Simulation summary

According to r²SCAN, Ca3Cu2Ga3 (Cmcm) has an energy width ΔE of the hyperbolic window of 0.00 eV and an average interband dielectric loss factor ε″ over the 800–2500 nm band of 41.

At the r2SCAN+rVV10 level, Y7CoCl12 (R-3) shows a computed band-gap energy of 0.4 eV.